DFT results

At the PET-OMat-S (machine-learned potential) level, Al7Ru2Pt5 (Cmmm) shows a ΔE_f of -0.91 eV/atom.

At the HISS level, RuCo4Si5 (P4/m) shows a DOS within ~0.2 eV of E_F of 0.294 states/eV per atom.

According to r2SCAN meta-GGA, CoPdSi (P63/mmc) has a DOS within ~0.2 eV of E_F of 0.594 states/eV per atom.

According to MGGAC, NiPdSrSi5 (Imm2) has a DOS within ~0.2 eV of E_F of 0.268 states/eV per atom.